MnO7Si2Sr2 melilite (100), O-terminated, with Sr beneath, from the bulk band edges by hybrid DFT (HSE06) -> E_vac − E_CBM 1.94 eV
AgCuIn2S4 (101) (space group I-4, No. 82), S-terminated, with In beneath, from the bulk band edges by hybrid DFT (HSE06) -> IP 6.13 eV
monoclinic HfO2 (space group P21/c), Ba on Hf's site next to S on O's site by hybrid DFT (HSE06) (remark: shallow levels aren't counted) -> lowest stable charge state q_min -2 e
F7KSc2 (space group Cmmm, No. 65) by r2SCAN with HSE06 band edges (remark: only lower bounds) -> p-type pinning level above the valence band edge 0.82 eV, n-type pinning energy below the conduction band minimum 0.28 eV